PET-OMat-S (machine-learned potential) run on ScRh2Pt2In3 [Cm] finished: energy of mixing from ScRh4In3 and ScPt4In3 in the R-3m structure = 5.499 meV/atom
DFT-r2SCAN run on monoclinic Al5Cr [C2/c, monoclinic], Mn-for-Cr substitution, site fraction 1/6 (remark: doubtful: it includes the strain energy of another functional's geometry) finished: substitution energy = -0.22 eV
DFT-HSE06 run on tetragonal Al2ZnLaSi [I4mm, tetragonal], neutral La-on-Al antisite defect, 25 atoms per supercell, pure elements as reference (remark: doubtful: it includes the strain energy of another functional's geometry) finished: formation energy = 1.85 eV
DFT-HSE06 run on monoclinic VZr2N2 [C2/m, monoclinic], (110)-oriented surface, film thickness 8.2 Å (remark: doubtful: it includes the strain energy of another functional's geometry) finished: surface energy = 2.72 J/m²
HSE06@PBE run on Al2GaB3N6 [P31m], (10-10) surface, 12.8 Å film finished: calculated smallest direct gap = 3.732 eV
DFT-PBEsol run on tetragonal BiIn2LiSe2 [I-4m2, tetragonal] finished: volume = 29.4 Å³ per atom
PET-MAD-S 1.6 (machine-learned potential) run on monoclinic Al2InNAs2 [Cm, monoclinic] (remark: without LO-TO splitting) finished: highest zone-center phonon frequency = 645 cm⁻¹
DFT-HSE06 run on MgIrP [P-62m], As substituting for P (next to 3 Ir and 6 Mg), 16.7% As finished: density of states within about 0.4 eV of the Fermi level = 0.160 states/eV per atom